Computed values

formula  case  method  remark  result
Ru(0001) slab with an ordered (2×2) overlayer of O adatoms in threefold hcp positions (¼ monolayer)  Hf atom (bonded to 4 N, and to O of the surface) of intact adsorbed Hf(NEtMe)4, surface concentration Γ = 0.57 nm⁻²  RPBE ΔSCF on r2SCAN+rVV10 geometries  not checked against measurements; less sure for a transition metal in a compound  core-level Hf 4f7/2 binding-energy shift (relative to Hf bonded to 4 N in gaseous Hf(NEtMe)4, after adding the adsorbate-free surface's work function) 0.62 eV
bare m-HfO₂(001) surface  surface Hf atom (bonded to 4 O, and to 2 F of the adsorbate; 0.8 Å below the adsorbate-free surface's top heavy atom) beside reacted SiF4 (split into F3Si (on Hf and O) and F (on Hf)), surface concentration Γ = 0.95 nm⁻²  HSE06 ΔSCF on r2SCAN+rVV10 geometries  its lab check passed, but had no case like this; the surface is metastable, as it has a lower form; other products may be lower; less sure for a transition metal in a compound  Hf 4f7/2 relative binding energy (substrate line set to zero) 0.33 eV
hydroxylated m-ZrO₂(001) slab with 7.5 bridge-bonded OH per nm² of surface  Hf atom (in C6H17HfN2O; bonded to 2 N and O, and to 3 O of the surface) of the adsorbed product of the step O-Hf(NEtMe)3* + H2O → O-Hf(NEtMe)2(OH)* + HNEtMe (earlier: Hf(NEtMe)4 binds at O-H and loses NEtMe as HNEtMe), surface concentration Γ = 0.93 nm⁻²  HSE06 ΔSCF on r2SCAN+rVV10 geometries  not checked against measurements; the product may have lower forms; less sure for a transition metal in a compound  shift in Hf 4f7/2 binding energy from that of Hf with 4 N nearest neighbours in Hf(NEtMe)4 vapour 0.57 eV
bare cubic TaN(100), distorted  Hf atom (bonded to 4 N, and to N of the surface) of intact adsorbed Hf(NEtMe)4, coverage 0.65 per nm²  RPBE ΔSCF on r2SCAN+rVV10 geometries  not checked against measurements; the thin slab distorts; the surface is metastable, as it has a lower form; the slab is probably too thin, so it may be 0.4 eV off; less sure for a transition metal in a compound  core-level Hf 4f7/2 binding-energy shift (relative to Hf bonded to 4 N in gaseous Hf(NEtMe)4, after adding the adsorbate-free surface's work function) -1.02 eV
bare, unpassivated (101̄0) AlN  Hf atom (bonded to 4 N, and to 2 N of the surface) of intact adsorbed Hf(NMe2)4, surface concentration Γ = 0.59 nm⁻²  HSE06 ΔSCF on r2SCAN+rVV10 geometries  not checked against measurements; partly dissociated, with a bond stretched by over 18%; less sure for a transition metal in a compound  Hf 4f7/2 BE shift vs. Hf coordinated by 4 N in a free TDMAH molecule 1.31 eV
β-Si3N4(10-10) with 4.5 NH2 and 4.5 NH per nm²  Hf atom (bonded to 4 N, and to 2 N of the surface) of intact adsorbed Hf(NMe2)4, coverage 0.76 per nm²  r2SCAN ΔSCF on r2SCAN+rVV10 geometries  not checked against measurements; less sure for a transition metal in a compound  Hf 4f7/2 BE shift vs. Hf coordinated by 4 N in a free TDMAH molecule -1.53 eV; initial-state contribution to the Hf 4f7/2 core-level shift relative to Hf bonded to 4 N in gaseous Hf(NMe2)4 -0.65 eV; final-state effect on the Hf 4f7/2 core-level binding-energy shift relative to Hf bonded to 4 N in gas-phase tetrakis(dimethylamido)hafnium (TDMAH) -0.88 eV
clean Cu(100)  Hf atom (bonded to 3 N and 5 C) of intact adsorbed HfCp(NMe2)3, surface concentration Γ = 0.99 nm⁻²  RPBE ΔSCF on r2SCAN+rVV10 geometries  not checked against measurements; less sure for a transition metal in a compound  core-level Hf 4f7/2 binding-energy shift (relative to Hf bonded to 3 N and 5 C in gaseous HfCp(NMe2)3, after adding the adsorbate-free surface's work function) 0.35 eV
a-Si₂N₂O with 1.7 NH₂/nm², 3.4 OH/nm² and 3.4 NH/nm²  Hf atom (bonded to 4 Br, and to 2 N of the surface) of intact adsorbed HfBr4, surface concentration Γ = 0.85 nm⁻²  HSE06 ΔSCF on r2SCAN+rVV10 geometries  not checked against measurements; one small patch, and a learned potential made the glass; the surface is metastable, as it has a lower form; less sure for a transition metal in a compound  Hf 4f7/2 CLS relative to Hf coordinated to 4 Br in an isolated HfBr₄ molecule -1.75 eV
pristine β-Ga₂O₃(010)  Hf atom (in Cl3Hf; bonded to 3 Cl, and to 3 O of the surface) of reacted HfCl4 (split into Cl3Hf (on Ga and O) and Cl (on Ga)), surface concentration Γ = 0.73 nm⁻²  HSE06 ΔSCF on r2SCAN+rVV10 geometries  not checked against measurements; the surface is metastable, as it has a lower form; other products may be lower; less sure for a transition metal in a compound  Hf 4f7/2 CLS relative to Hf coordinated to 4 Cl in an isolated HfCl₄ molecule -2.02 eV
silicon (100) surface in the 2×1 reconstruction with one fluorine atom bonded to each dimer atom  Hf atom (bonded to 3 N and 5 C, and to F of the surface) of intact adsorbed HfCp(NMe2)3, surface concentration Γ = 0.85 nm⁻²  HSE06 ΔSCF on r2SCAN+rVV10 geometries  not checked against measurements; partly dissociated, with a bond stretched by over 18%; at best metastable, as a reacted form is lower; less sure for a transition metal in a compound  ΔEB(Hf 4f7/2) vs. gas-phase CpHf[N(CH3)2]3 (Hf bonded to 3 N and 5 C) 1.51 eV
non-crystalline Al₂O₃ carrying 7.2 OH per nm² of surface  Hf atom (bonded to 4 N, and to O of the surface) of intact adsorbed Hf(NEtMe)4, surface concentration Γ = 0.45 nm⁻²  PBEsol ΔSCF on r2SCAN+rVV10 geometries  not checked against measurements; one small patch, and a learned potential made the glass; the surface is metastable, as it has a lower form; at best metastable, as a reacted form is lower; less sure for a transition metal in a compound  shift in Hf 4f7/2 binding energy from that of Hf with 4 N nearest neighbours in Hf(NEtMe)4 vapour 0.70 eV
α-cristobalite SiO₂(101) surface with 4.9 single silanol groups per nm²  Hf atom (in C6H17HfN2S; bonded to 2 N and S, and to 2 O of the surface) of the adsorbed product of the step O-Hf(NEtMe)3* + H2S → O-Hf(NEtMe)2(SH)* + HNEtMe (earlier: Hf(NEtMe)4 binds at O-H and loses NEtMe as HNEtMe), surface concentration Γ = 0.61 nm⁻²  r2SCAN ΔSCF on r2SCAN+rVV10 geometries  not checked against measurements; the product may have lower forms; less sure for a transition metal in a compound  shift in Hf 4f7/2 binding energy from that of Hf with 4 N nearest neighbours in Hf(NEtMe)4 vapour 0.90 eV; ΔBE_initial(Hf 4f7/2) vs. Hf bonded to 4 N in gaseous Hf(NEtMe)4 1.32 eV; final-state term of the Hf 4f7/2 CLS (total minus initial-state part) relative to Hf bonded to 4 N in gaseous TEMAH -0.42 eV
non-crystalline Ta₂O₅ carrying 4.7 OH per nm² of surface  Hf atom (in C4H12HfN2; bonded to 2 N, and to 3 O of the surface) of the adsorbed product of the step O-H* + O-Hf(NMe2)3* → (O)2Hf(NMe2)2* + HNMe2 (earlier: Hf(NMe2)4 binds at O-H and loses NMe2 as HNMe2), surface concentration Γ = 0.79 nm⁻²  HSE06 ΔSCF on r2SCAN+rVV10 geometries  not checked against measurements; one small patch, and a learned potential made the glass; the surface is metastable, as it has a lower form; the product may have lower forms; less sure for a transition metal in a compound  Hf 4f7/2 BE shift vs. Hf coordinated by 4 N in a free TDMAH molecule 0.33 eV
TiN(111), with a full layer of NH in the places of the next N  Hf atom (bonded to 4 I, and to 3 N of the surface) of intact adsorbed HfI4, coverage 1.08 per nm²  PBEsol ΔSCF on r2SCAN+rVV10 geometries  not checked against measurements; an idealized termination; less sure for a transition metal in a compound  XPS chemical shift of Hf 4f7/2 vs. Hf bonded to 4 I in HfI₄(g) (adsorbate-free surface work function added) -4.21 eV